According to r2SCAN+U, MgNiMn3O8 (space group R-3m) (remark: without LO-TO splitting) has a top zone-centre optical mode of 624 cm^-1.

According to r2SCAN meta-GGA, FeNi5 (space group Cmmm) (remark: without LO-TO splitting) has a top zone-centre optical mode of 288 cm^-1.

At the r2SCAN meta-GGA level, gadolinium aluminate (GdAlO$_3$) (space group R-3c, No. 167) (remark: without LO-TO splitting) shows a top zone-centre optical mode of 775 cm^-1.

According to r2SCAN+rVV10, NaCl-type gadolinium monotelluride (remark: without LO-TO splitting) has a top zone-centre optical mode of 155 cm^-1.

At the r2SCAN meta-GGA level, SrTiTeO$_6$ (space group P-31c, No. 163) (remark: without LO-TO splitting) shows a top zone-centre optical mode of 712 cm^-1.

According to r2SCAN meta-GGA, Er$_2$SiO$_4$Se (space group Pbcm, No. 57) (remark: without LO-TO splitting) has a top zone-centre optical mode of 983 cm^-1.

According to r2SCAN meta-GGA, Ca$_9$Ge$_3$N$_2$ (space group P-3m1, No. 164) (remark: has imaginary modes; without LO-TO splitting) has a top zone-centre optical mode of 467 cm^-1.

At the r2SCAN meta-GGA level, TlPt2Se3 (space group P-3m1) (remark: without LO-TO splitting) shows a top zone-centre optical mode of 222 cm^-1.

According to r2SCAN meta-GGA, AgZnAsO$_4$ (space group I-4, No. 82) (remark: without LO-TO splitting) has a top zone-centre optical mode of 831 cm^-1.

According to r2SCAN meta-GGA, GaAlSe$_2$ (space group I4/mcm, No. 140) (remark: has imaginary modes; without LO-TO splitting) has a top zone-centre optical mode of 416 cm^-1.

At the r2SCAN meta-GGA level, CaSnO2S (space group P4mm) (remark: without LO-TO splitting) shows a top zone-centre optical mode of 609 cm^-1.

According to r2SCAN+rVV10, Ba$_3$As$_2$O (space group Pbam, No. 55) (remark: without LO-TO splitting) has a top zone-centre optical mode of 298 cm^-1.

At the r2SCAN meta-GGA level, VO(SeO$_4$) (space group C2/c, No. 15) (remark: has imaginary modes; without LO-TO splitting) shows a top zone-centre optical mode of 948 cm^-1.

According to r2SCAN+rVV10, BaPdCl$_4$ (space group Pbcn, No. 60) (remark: has imaginary modes; without LO-TO splitting) has a top zone-centre optical mode of 338 cm^-1.

At the r2SCAN+U level, MgNi$_2$IrO$_6$ (space group R3, No. 146) (remark: without LO-TO splitting) shows a top zone-centre optical mode of 698 cm^-1.

At the r2SCAN+U level, NiCO$_4$ (space group P2$_1$, No. 4) (remark: without LO-TO splitting) shows a top zone-centre optical mode of 1622 cm^-1.